DFT results

Hf diffusion in the Cu bulk by DFT-r2SCAN (remark: this method missed its lab check) => migration barrier of the pair of substitutional Hf and a vacancy on Cu sites 0.69 eV
BN (space group F-43m), O on N's site next to S on N's site, charge +1, spin 1/2, about Cs symmetry, nucleus: O with 3 B at 1.54 to 1.55 Å, part of the defect, 2.11 Å from the atom with the most spin by DFT-HSE06 (remark: this charge is never the stable one) => isotropic ¹⁷O hyperfine coupling a -204 MHz, axial ¹⁷O hyperfine coupling b (A∥ = a + 2b) -9.67 MHz, quadrupole coupling eQVzz/h of ¹⁷O 7.15 MHz, field-gradient asymmetry η 0.01, net spin on the atom (in its Voronoi cell) 0.079 electrons, net s spin on the atom (in its PAW sphere) 0.020 electrons
amorphous 2:3:1 indium-gallium-zinc oxide, In atom (bonded to 4 O and 1 H; to 6 O without the defect; 1.99 Å from the defect) at an O vacancy holding two H (charge 0; as two H on metals; the missing O was bonded to 2 In and 1 Ga; nearest metals Ga at 1.8 Å, In at 2.1 Å, In at 2.5 Å, Ga at 3.0 Å and Zn at 3.0 Å) by HSE06 on r2SCAN geometries (remark: such values missed their lab check, which had only other elements; a learned potential made the glass) => quadrupole coupling C_Q of ¹¹⁵In -135 MHz
reaction CoO(tmeda)* → CoO* + tmeda* on Co(0001), tmeda: tetramethylethylenediamine by r2SCAN+rVV10//rev-vdW-DF2 (remark: this method puts whole depositions too far uphill) => reaction energy (each species adsorbed separately) 1.09 eV